First-principles data

According to LAK, hexagonal Zr2Au2GaAl (P-6m2) (remark: doubtful: it includes the strain energy of another functional's geometry) has a heat of formation of -0.55 eV/atom.
According to r²SCAN, orthorhombic Al5N2P3 (Imm2) has a minimum optical phonon frequency ω_min at the Γ point (imaginary modes negative) of 129.3 cm⁻¹.
At the AM05 level, monoclinic Cs3Rb3H3BrCl2 (Cm) shows a CBM effective mass of 0.49 m_e.
According to PET-OMAD-S (machine-learned potential), rhombohedral MgGe2 (R-3m) has a bulk modulus B of 55 GPa.
At the PET-OMat-S (machine-learned potential) level, 2H-YCuO2 (P63/mmc) (uniaxial strain ε = +0.8% along [0001]) shows an average volume per atom of 15.6 Å^3/atom.
According to MEAM (force field), rocksalt TiC (Fm-3m) (uniaxial strain ε = -1.5% along [001]) (remark: without LO-TO splitting) has a highest-frequency Γ mode without LO–TO splitting of 721 cm⁻¹.
At the r²SCAN level, Cs2Ag3H5 (C2/m) (on the lattice of Cs2Na3H5) shows an average nearest-neighbor distance of 2.064 angstrom and an Ag-site bond distance averaged over the first neighbor shell of 2.416 angstrom.
According to rMS-RPBEl, A15 Mo3Ge (Pm-3n) has an average volume per atom of 15.0 Å^3/atom.